DFT results

| Compound | Functional | Shortest C–Ru bond length between adsorbate and surface [Å] | Shortest O–Ru bond length between adsorbate and surface [Å] | C-H bond length of the adsorbed species [Å] | Internal C-C bond length of the adsorbate [Å] | C-O bond length of the adsorbed species [Å] |
|---|---|---|---|---|---|---|
| CH₂C(O)O* on Ru(101̄5) | rev-vdW-DF2 | 2.20 | 2.01 | 1.09 | 1.45 | 1.32 |